Mg2MnCl6 (C2/m), spins alternating (010) planes / DFT-LDA / largest local magnetic moment (spin contribution): 4.574 μ_B
RhAgP2O8 (C2/m) / DFT (PBEsol) / magnetic moment: 0.00 Bohr magnetons per atom
Tl3SbBr6 (Fm-3m), on the lattice of Cs3SbBr6 / HSE06@PBE / calculated lowest direct band-gap energy E_dir: 2.163 eV
Cd4SSe2Te (I-42m) / r2SCAN meta-GGA / V/N: 29.5 Å^3/atom